Computed values

When the (10-10) surface of AlTiSiN (P63mc) (4.9 Å film) is calculated with DFT (LDA) (remark: doubtful: a label or description may not fit the structure that was computed), the electron affinity is 3.8 eV.